Calculated properties

We ran transition-state theory on r²SCAN+rVV10 (no better than guessing on published processes) on the initial uptake of Mo(CO)6 after the inhibitor (dimethylamino)trimethylsilane (100 Pa; a full layer wherever it stays) on clean W(110) vs. a-Si3N4, σ(NH2) = 4.3 nm⁻², σ(NH) = 4.3 nm⁻² (precursor partial pressure 10 Pa) (remark: this method missed its lab check on sticking probabilities; first steps on ideal surfaces, not a film's selectivity; one patch of a glass that a learned potential made; the slab has a lower form; this approach missed its lab check on selectivity; uptake on W(110) is rough) and found that its log10 uptake rate on W(110) minus log10 uptake rate on Si3N4 at 150 °C is 11.6, its log10 uptake rate on W(110) minus log10 uptake rate on Si3N4 at 250 °C is 9.4 and its log10 uptake rate on W(110) minus log10 uptake rate on Si3N4 at 350 °C is 7.6.